DFT results

When Cd₃ZnS₄ in P4̄3m, cubic ((001)-plane biaxial strain: +0.5%) is calculated with HSE06@PBE, the calculated VBM–CBM gap is 2.29 eV.
We ran LAK on TaSi₅C₆ in P3m1, trigonal ((112̄0) biaxial strain, ε∥ = -2.4%, ε⊥ = 0) and found that its calculated VBM–CBM gap is 0.00 eV.